First-principles data

DFT (r2SCAN) predicts that Al$_{2}$BeSiN$_{4}$ in I-42m has a density of 3.25 g/cm³, an energy above competing phases of 49 meV/atom and a cohesive energy of 5.82 eV/atom. DFT (r2SCAN) predicts that ZnMg$_{2}$Sc in F-43m has a density of 3.38 g/cm³, an energy above competing phases of 57 meV/atom, a cohesive energy of 2.37 eV/atom and a states at Fermi level of 0.42 per eV per atom. r2SCAN+rVV10 predicts that Nb$_{3}$MnS$_{6}$ in P6$_{3}$22 has a density of 4.82 g/cm³, an energy above competing phases of -16 meV/atom, a cohesive energy of 5.56 eV/atom and a states at Fermi level of 0.34 per eV per atom. When Nb3MnS6 (P6322) is measured, the density is 4.78 g/cm³ (X-ray). r2SCAN+U predicts that Co3TeO6 in C2/c has a density of 5.88 g/cm³ and an energy above competing phases of -16 meV/atom. DFT (r2SCAN) predicts that D019 InSc$_{3}$ has a density of 4.48 g/cm³, an energy above competing phases of -24 meV/atom, a cohesive energy of 4.00 eV/atom and a states at Fermi level of 0.78 per eV per atom. As measured, it has a density of 4.38 g/cm³ (hexagonal). r2SCAN+rVV10 predicts that ZnSr$_{2}$N$_{2}$ in I4/mmm has a density of 4.76 g/cm³, an energy above competing phases of -146 meV/atom and a cohesive energy of 3.80 eV/atom. DFT (r2SCAN) gives NaCaYCdF8 in I-4m2 a density of 4.38 g/cm³, an energy above competing phases of 16 meV/atom and a cohesive energy of 4.96 eV/atom. DFT (r2SCAN) predicts that AlSiP in R3m has a density of 2.32 g/cm³, an energy above competing phases of 61 meV/atom and a cohesive energy of 4.32 eV/atom. r2SCAN+U gives stoiberite (V$_{2}$Cu$_{5}$O$_{10}$) a density of 4.88 g/cm³ and an energy above competing phases of 9 meV/atom. Experimentally, V2Cu5O10 (P21/c) has a density of 4.96 g/cm³ (stoiberite, calculated from X-ray cell). DFT (r2SCAN) gives Ni$_{2}$CoSc$_{4}$ in R-3m a density of 4.86 g/cm³, an energy above competing phases of 55 meV/atom, a cohesive energy of 4.62 eV/atom and a states at Fermi level of 0.50 per eV per atom. r2SCAN+rVV10 predicts that AgGaO2 in Pna21 has a density of 6.49 g/cm³, an energy above competing phases of 109 meV/atom and a cohesive energy of 4.33 eV/atom. DFT (r2SCAN) predicts that Fe$_{17}$Mn$_{12}$ in Fmm2 has a density of 7.23 g/cm³, an energy above competing phases of 168 meV/atom, a cohesive energy of 3.90 eV/atom and a states at Fermi level of 0.82 per eV per atom. revTPSS predicts that AlZn$_{4}$Ag$_{5}$ in P4/mmm has a density of 9.02 g/cm³ and a states at Fermi level of 0.24 per eV per atom. r2SCAN+U predicts that Ti$_{7}$Fe$_{9}$O$_{24}$ in P1 has a density of 4.81 g/cm³ and an energy above competing phases of 9 meV/atom. DFT (r2SCAN) gives Ir$_{3}$Si in I4/mcm a density of 18.32 g/cm³, an energy above competing phases of 28 meV/atom, a cohesive energy of 6.88 eV/atom and a states at Fermi level of 0.58 per eV per atom. In experiments on it, the density is 18.511 g/cm³ (X-ray). DFT (r2SCAN) predicts that NbInO$_{3}$ in Fd-3m has a density of 5.74 g/cm³, an energy above competing phases of 67 meV/atom, a cohesive energy of 5.74 eV/atom and a states at Fermi level of 0.05 per eV per atom. DFT (r2SCAN) predicts that PtLa$_{2}$ in P4/mmm has a density of 7.61 g/cm³, an energy above competing phases of 141 meV/atom, a cohesive energy of 5.29 eV/atom and a states at Fermi level of 1.48 per eV per atom. DFT (r2SCAN) predicts that Mn$_{3}$W$_{3}$B$_{4}$ in Amm2 has a density of 12.29 g/cm³, an energy above competing phases of 13 meV/atom, a cohesive energy of 6.24 eV/atom and a states at Fermi level of 0.29 per eV per atom. DFT (r2SCAN) predicts that BaSiP$_{2}$O$_{8}$ in C2/m has a density of 3.93 g/cm³, an energy above competing phases of -19 meV/atom and a cohesive energy of 5.85 eV/atom. DFT (r2SCAN) predicts that Mn23B6 in Fm-3m has a density of 6.76 g/cm³, an energy above competing phases of 41 meV/atom, a cohesive energy of 3.99 eV/atom and a states at Fermi level of 0.57 per eV per atom. r2SCAN+rVV10 predicts that CoTaTe2 in P21/c has a density of 9.01 g/cm³, an energy above competing phases of 83 meV/atom, a cohesive energy of 4.89 eV/atom and a states at Fermi level of 0.22 per eV per atom. DFT (r2SCAN) gives Ca3RuO6 in R-3 a density of 3.86 g/cm³, an energy above competing phases of 10 meV/atom, a cohesive energy of 5.37 eV/atom and a states at Fermi level of 0.48 per eV per atom. DFT (r2SCAN) predicts that Mg$_{2}$BaO$_{3}$ in Immm has a density of 4.90 g/cm³, an energy above competing phases of 46 meV/atom and a cohesive energy of 5.19 eV/atom. DFT (r2SCAN) gives WBa$_{3}$N$_{3}$ in P6$_{3}$/m a density of 6.16 g/cm³, an energy above competing phases of 34 meV/atom, a cohesive energy of 5.01 eV/atom and a states at Fermi level of 0.14 per eV per atom. DFT (r2SCAN) predicts that Ir$_{2}$Bi$_{5}$O$_{12}$ in C2/m has a density of 9.79 g/cm³, an energy above competing phases of 47 meV/atom, a cohesive energy of 4.27 eV/atom and a states at Fermi level of 0.24 per eV per atom. r2SCAN+U gives MnK$_{2}$O$_{3}$ in Cmcm a density of 3.31 g/cm³ and an energy above competing phases of 31 meV/atom. When MnK2O3 (phase not stated) is measured, the density is 3.071 g/cm³ (298 K). DFT (r2SCAN) predicts that calcium peroxide (CaO$_{2}$) in I4/mmm has a density of 3.33 g/cm³, an energy above competing phases of 80 meV/atom and a cohesive energy of 4.67 eV/atom. When it is measured, the density is 3.23 g/cm³. DFT (r2SCAN) predicts that Na$_{2}$SiTeO$_{6}$ in R3 has a density of 4.35 g/cm³, an energy above competing phases of 24 meV/atom and a cohesive energy of 4.59 eV/atom. r2SCAN+rVV10 predicts that Cd3AsI3 in Pnma has a density of 5.59 g/cm³, an energy above competing phases of 20 meV/atom and a cohesive energy of 2.13 eV/atom. DFT-PBEsol gives RuY$_{3}$Ge$_{2}$ in Pnma a density of 6.38 g/cm³, an energy above competing phases of 36 meV/atom and a states at Fermi level of 0.68 per eV per atom. r2SCAN+U predicts that NiCu$_{3}$Cs$_{2}$F$_{10}$ in P-1 has a density of 4.78 g/cm³ and an energy above competing phases of 0 meV/atom. r2SCAN+U predicts that MnFe3O5 in Cmcm has a density of 5.45 g/cm³ and an energy above competing phases of 52 meV/atom.